* α-cristobalite SiO2(101) with 4.9 single silanols per nm², band of the O-H stretch of weakly hydrogen-bonded OH bonded to Si (one mode per cell) at the reacting site after the step Si-O-H* + HfCl4 → Si-O-HfCl3* + HCl (earlier: SiCl4 binds at O-H and loses Cl as HCl, then H2O replaces the grafted group's Cl with OH, releasing HCl (three times)), 1.6 nm² cell: r²SCAN+rVV10 (remark: such values missed their lab check in r2SCAN+rVV10; the product may have lower forms) harmonic frequency 3603 cm-1, ω_harm (D in place of H) 2624 cm-1